Calculated properties

revPBE predicts that ordered CdSe0.5Te0.5 [R-3m, No. 166] has an energy of formation of -0.3 eV/atom.
PBE+D3(BJ) gives TiPtS4 [C2/m, No. 12] an energy of formation of -0.8 eV/atom.
GGA-PBE predicts that barium aluminum tantalate [P4/mmm, No. 123] has an energy of formation of -3.0 eV/atom.
SevenNet-l3i5 (machine-learned potential) predicts that AuCuSn2 [Pmma, No. 51] has an energy of formation of -0.1 eV/atom.
In the lab, AlP (F-43m) shows a formation enthalpy of -166.5 kJ/mol (single crystal, 298 K). MACE-MPA-0 (machine-learned potential) predicts that rocksalt aluminum phosphide has an energy of formation of -0.3 eV/atom.
GGA-PBE predicts that SrAl2TiO6 [P4/mmm, No. 123] has an energy of formation of -2.6 eV/atom.
WC predicts that ZnSiTe3 [R3c, No. 161] has an energy of formation of 0.0 eV/atom.
GGA-PBE gives PbMg2Se3 [P-3m1, No. 164] an energy of formation of -1.0 eV/atom.
MS2 gives Ta4BC [P4/mcc, No. 124] (remark: doubtful: it includes the strain energy of another functional's geometry) an energy of formation of -0.3 eV/atom.
PET-OMat-S (machine-learned potential) predicts that NiGe [P63/mmc] has an energy of formation of -0.3 eV/atom.
GGA-PBEsol gives Nb3CP2 [P-3m1, No. 164] an energy of formation of -0.7 eV/atom.
r²SCAN predicts that CoAuGa2Al2 [R-3m, No. 166] has an energy of formation of -0.3 eV/atom.
GGA-PBEsol gives LaEuRu4Al6 [P6/mmm] an energy of formation of -0.5 eV/atom.
r²SCAN predicts that TaSiC2 [P-4m2, No. 115] has an energy of formation of 0.1 eV/atom.
LAK predicts that Ba2RuTaO6 [P4/mmm, No. 123] (remark: doubtful: it includes the strain energy of another functional's geometry) has an energy of formation of -2.8 eV/atom.
optB86b-vdW predicts that γ-zirconium monohydride [P42/mmc, No. 131] (remark: doubtful: it includes the strain energy of another functional's geometry) has an energy of formation of -0.5 eV/atom.
GGA-PBEsol gives NbCrN2 [Pmm2, No. 25] an energy of formation of -1.0 eV/atom.
PET-MAD-S 1.6 (machine-learned potential) predicts that Ir2Pt2AlAs [P4mm] has an energy of formation of -0.3 eV/atom.
GGA-PBEsol predicts that ScAl5N6 [P3m1, No. 156] has an energy of formation of -1.5 eV/atom.
SevenNet-0 (machine-learned potential) gives Pb6C5Ge [P3m1, No. 156] (remark: doubtful: it includes the strain energy of another functional's geometry) an energy of formation of 1.4 eV/atom.
GGA-PBEsol predicts that TaW4N5 [P-6m2, No. 187] has an energy of formation of -0.5 eV/atom.
GGA-PBEsol gives SnHfS4 [Cmmm, No. 65] an energy of formation of -0.9 eV/atom.
r²SCAN predicts that ordered GaP0.8As0.2 [R3m, No. 160] (remark: doubtful: it includes the strain energy of another functional's geometry) has an energy of formation of -0.5 eV/atom.
TPSS predicts that A15 Nb3Si [Pm-3n, No. 223] (remark: doubtful: it includes the strain energy of another functional's geometry) has an energy of formation of -0.4 eV/atom.
GGA-PBE gives PtCoAl2 [P4/mmm] an energy of formation of -0.8 eV/atom.
SevenNet-0 (machine-learned potential) gives K2TaVS6 [P4/mmm, No. 123] an energy of formation of -0.8 eV/atom.
rSCAN gives Ba3Y2O6 [I4/mmm, No. 139] (remark: doubtful: it includes the strain energy of another functional's geometry) an energy of formation of -3.3 eV/atom.
GGA-PBE predicts that HfGe3O8 [C2/m, No. 12] (remark: doubtful: it includes the strain energy of another functional's geometry) has an energy of formation of -2.0 eV/atom.
GGA-PBEsol gives ordered AlAs0.5P0.5 [Imm2, No. 44] an energy of formation of -0.1 eV/atom.
PET-OMat-S (machine-learned potential) predicts that RuIr3Si8 [Cmmm] has an energy of formation of -0.5 eV/atom.
GGA-PBEsol predicts that ZrTaSiGe [Pm, No. 6] has an energy of formation of -0.6 eV/atom.
When ZnSiO3 (phase not stated) is measured, the formation enthalpy is -294.6 kcal/mol (298 K). GGA-PBEsol predicts that zinc metasilicate ilmenite (remark: doubtful: it includes the strain energy of another functional's geometry) has an energy of formation of -2.2 eV/atom.